Computed values

Crystal, Space group, Method, Result
cubic UAcRa2O6, "Fm-3m, cubic", HSE06, calculated bandgap energy 3.37 eV
triclinic Ti3ZrCa4Ge4O20, "P-1, triclinic", r2SCAN, shear modulus 62.2 GPa; modulus of elasticity 158 GPa; Poisson's ratio 0.27; mass density 4.23 g cm⁻³; bulk modulus 108 GPa; universal anisotropy 1.4
tetragonal Pt2RhNb, "P4/mmm, tetragonal", r2SCAN, interband part of Im ε(ω) at a photon energy of 0.5 eV 41; interband part of Im ε(ω) at a photon energy of 0.75 eV 53; interband part of Im ε(ω) at a photon energy of 1 eV 40; interband part of Im ε(ω) at a photon energy of 1.25 eV 31; interband part of Im ε(ω) at a photon energy of 1.5 eV 30; interband part of Im ε(ω) at a photon energy of 2 eV 42
orthorhombic Ni3Sc2Ge4, "Cmce, orthorhombic", r2SCAN, C_abs/V of a small sphere in water (400–700 nm) 15 μm²/μm³; C_abs/V of a small sphere in water (700–1350 nm) 5.1 μm²/μm³
Mg3Au12Ga, P4/mmm, r2SCAN, average volume per atom 17.3 A^3/atom
orthorhombic In4PdRhSr2, "Amm2, orthorhombic", r2SCAN, interband part of Im ε(ω) at a photon energy of 0.5 eV 48; interband part of Im ε(ω) at a photon energy of 0.75 eV 33; interband part of Im ε(ω) at a photon energy of 1 eV 28; interband part of Im ε(ω) at a photon energy of 1.25 eV 24; interband part of Im ε(ω) at a photon energy of 1.5 eV 17; interband part of Im ε(ω) at a photon energy of 2 eV 13
monoclinic Mg2Ra3Sb4, "C2/m, monoclinic", r2SCAN+rVV10, calculated band gap including spin-orbit coupling 0.00 eV
Pt2Cu2ZnGa2, C2/m, r2SCAN, unscreened free-electron (Drude) plasma energy 6.44 eV; lowest bare plasma energy over all polarisations 4.76 eV; lowest volume plasmon energy E_p 16.51 eV; plasmonic figure of merit −ε′/ε″ at 633 nm 0.47; solar-weighted absorptance of an optically thick sample 34 %; daylight transmittance of a 10 nm film 30 %